First-principles data

formula & space group & method & remark & result \\
\hline
Rh$_{6}$PbGe & P-6m2, no. 187 & SevenNet-0 (machine-learned potential) & - & min. optical phonon freq. at Γ (imag. as negative) -56.92 cm⁻¹ \\
CoBC & P-6m2, no. 187 & PBEsol & doubtful: it includes the strain energy of another functional's geometry & E$_{form}$ 0.31 eV/atom \\